First-principles data

dibarium nitride (Ba$_2$N) (Fd$\bar{3}$m, cubic); r2SCAN+rVV10; maximum magnetic moment on an individual atom: 0.06 μ_B; saturation magnetization: 0.00 T; absolute DOS spin polarization at E$_F$: 0.00 %
AuGe$_2$ (Cmcm, orthorhombic); r2SCAN; magnetic moment per atom: 0.00 μ_B/atom